Computed values

| Crystal | Symmetry | Theory | Remark | Mixing energy relative to Sc2V2O7 and Sc2Nb2O7 in the C2/m structure [meV atom⁻¹] |
|---|---|---|---|---|
| VNbSc2O7 | #8 | PET-OMat-S (machine-learned potential) | doubtful: the cell and its end members may not have kept one structure | -85.30 |